Simulation summary

Calculations on hexagonal Ti3Sb2Te (space group P63/mmc) with DFT-r2SCAN yield a magnetic moment per atom of 0.0 μB/atom.
With r2SCAN+rVV10, we obtain for Li2C12ICl (space group P3) a magnetic moment per atom of 0.0 μB/atom.
Calculations on monoclinic Li7Co3O10 (space group C2/m) with r2SCAN+U (remark: the magnetic order is undecided) yield a magnetic moment per atom of 0.2 μB/atom.
Calculations on cubic Li2IrIn (space group F-43m) with DFT-PBE yield a magnetic moment per atom of 0.0 μB/atom.
Calculations on Rb2Y2NF5 (space group P4/mmm) with DFT-r2SCAN yield a magnetic moment per atom of 0.0 μB/atom.
Calculations on tetragonal V2OsIr2Zn (space group P-4m2) with DFT-r2SCAN yield a magnetic moment per atom of 0.1 μB/atom.
Calculations on monoclinic protactinium oxytribromide (space group C2/m) with r2SCAN+rVV10 yield a magnetic moment per atom of 0.0 μB/atom.
Calculations on C15 Laves phase BaPd2 with DFT-r2SCAN yield a magnetic moment per atom of 0.0 μB/atom.